First-principles data

## Sn5Co2Lu3La in No. 8
BLYP results
remark: doubtful: it includes the strain energy of another functional's geometry
ΔH_mix relative to Lu4Co2Sn5 (C2/m) and La4Co2Sn5 (C2/m): -3.991 meV per atom